First-principles data

With TASK, we obtain for orthorhombic BeSiN2 (space group Pna21) an effective mass of electrons of 0.46 m0.